Computed values

Compound	Symmetry	Case	Theory	Remark	Result
IrPtCuAl6	P4mm	-	DFT-LDA	-	DOS within ~0.2 eV of E_F 0.433 states/eV per atom
PbZnSbF	P4/nmm	-	DFT (PBEsol)	-	theoretical density 8.109 g/cc; average nearest-neighbor distance ⟨d_NN⟩ 2.639 angstrom; unit cell dimension a 4.168 angstrom; length of lattice vector c 9.745 angstrom; average Pb-site bond length (4 nearest neighbors) 2.546 angstrom
AgCa2GaTe4	I-42m	-	MACE-MPA-0 (machine-learned potential)	-	compression modulus 30 GPa
Sc5GaN6	P4/mmm	-	PET-OMAD-S (machine-learned potential)	-	enthalpy of formation -1.75 eV/atom
Sc5InN6	P4/mmm	-1% biaxial strain in the (001) plane	DFT (PBEsol)	doubtful: the gap is so narrow that the bands may be crossed or inverted	calculated minimum direct band gap 0.040 eV
Nb4TaC5	I4/m	-	PET-OMat-S (machine-learned potential)	-	lowest optical-branch frequency at the BZ center (negative for an imaginary mode) 120.3 cm^-1
NaBaTeF	P4/nmm	-	HSE06 hybrid DFT	-	unit cell dimension a 4.637 angstrom; length of lattice vector c 10.29 angstrom; theoretical density 4.608 g/cc; average nearest-neighbor distance ⟨d_NN⟩ 2.883 angstrom
YPb2	I41/amd	-	HSE06 hybrid DFT	-	DOS within ~0.2 eV of E_F 0.511 states/eV per atom
Sr4PdCu3	Pmm2	-	r2SCAN meta-GGA	-	theoretical density 4.780 g/cc; average nearest-neighbor distance ⟨d_NN⟩ 2.849 angstrom; unit cell dimension a 4.395 angstrom; b 4.417 angstrom; length of lattice vector c 11.59 angstrom; average Pd-site bond length (2 nearest neighbors) 2.614 angstrom
CsHN2MoO9	P21/c	-	r2SCAN meta-GGA	-	enthalpy of formation -1.06 eV/atom
Nb2Mo2CN3	P3m1	+2.4% uniaxial strain along [0001], other dimensions held	r2SCAN+rVV10	-	DOS within ~0.2 eV of E_F 0.336 states/eV per atom
VPd2Ge	I4/mmm	-	DFT (PBEsol)	not the ground state	DOS within ~0.2 eV of E_F 0.790 states/eV per atom; avg. Fermi velocity v_F 2.545 10⁵ m/s; spin polarization near E_F 52.40 %; maximum atom-resolved spin moment 1.164 μB